NiPtSi in P-62m, (11-21) surface by the study of adsorption in BEEF-vdW (on RPBE's structures) => spread of the adsorption energy of C over BEEF-vdW's ensemble 0.47 eV